Formula  Symmetry  Theory  Density of states at the Fermi energy [per eV per atom]
La2C  Cmce  r2SCAN+rVV10  0.60
cubic Mg16InAl12  No. 217  r2SCAN meta-GGA  0.31
orthorhombic Ti5Pt  No. 65  r2SCAN meta-GGA  0.73
monoclinic Hf2Zr3  No. 15  r2SCAN meta-GGA  0.71
monoclinic Zr2CoNi6  No. 12  r2SCAN meta-GGA  0.82
monoclinic K2AgCu3F12  No. 8  r2SCAN meta-GGA  0.22
hexagonal TmPdIn  No. 189  r2SCAN meta-GGA  0.68
monoclinic Ba5Al2Sn5  No. 12  r2SCAN meta-GGA  0.40
Dy-124 (Ba2DyCu4O8)  -  r2SCAN meta-GGA  0.15
triclinic Pd13Ga2  No. 2  r2SCAN meta-GGA  1.12
orthorhombic Ni2Si  No. 59  r2SCAN meta-GGA  0.36
tetragonal La2AuGa3Al4  No. 115  r2SCAN meta-GGA  0.23